Computed values

1. Sr2Ti2Bi2OF2 (space group Fmmm, orthorhombic), Sb_Bi, 1 of 8 replaced: HSE (remark: doubtful: the cells may differ in a second way, such as a distortion that only some of them made, so their differences needn't come from the stated change) density of states within about 0.4 eV of the Fermi level 0.075 states/eV per atom
2. Sr6ZrO8 (space group Fm-3m, cubic): SOGGA11 bulk modulus 72 GPa
3. MnCo4Pd (space group P2/m, monoclinic): GGA-PBEsol density of states within about 0.4 eV of the Fermi level 1.058 states/eV per atom, spin polarisation near the Fermi level -33.85 %, largest spin moment on one atom 2.975 μB
4. Zr4GeC2As, (11-20) film, about 8 Å thick, with Hf for the outermost Zr: GGA-PBEsol work function 3.81 eV
5. Ir3Fe2Ni2 (space group Cmcm): PET-OMat-S (machine-learned potential) shear modulus (Hill average) 117.7 GPa, Young's modulus (Hill average) 297.2 GPa, highest zone-centre vibration of the computed cell 264.2 cm⁻¹, energy of mixing from Ir3Ni4 and Ir3Fe4 in the I4/mmm structure -39.13 meV/atom, Poisson's ratio (Hill average) 0.262, longitudinal speed of sound in a polycrystal 4.938 km/s
6. (100)-oriented SrZn2InGa surface (space group I4mm, tetragonal), slab thickness = 6.6 Å: r2SCAN+SOC work function 3.65 eV
7. delafossite ScCuO2 (space group R-3m), Gd substituting for Sc, 1 in 7: GGA-PBEsol net spin moment of the cell 7 μB, largest spin moment on one atom 6.748 μB
8. Sn5Si4Ge (space group Cm, monoclinic): HSE (remark: doubtful: it includes the strain energy of another functional's geometry) energy of mixing from SnGe and SnSi in the Cm structure 7.033 meV/atom
9. InAlS3 (space group C2/m, monoclinic), freestanding sheet, 2 layers thick: HSE06+D3 calculated smallest direct gap 2.836 eV
10. Hf2PdNi9 (space group P4/mmm, tetragonal), V_Pd⁰, 48-atom supercell, elemental reference states: GGA-PBEsol defect formation energy 1.75 eV
11. Ge4Sb4S5Te5 (space group P1, triclinic), Cl_S (site 4 of 5), 1 of 10 replaced: rVV10 substitution energy -0.28 eV
12. SrScSn (space group P4/nmm), (100) surface, 11.9 Å film: r²SCAN density of states within about 0.2 eV of the Fermi level 1.312 states/eV per atom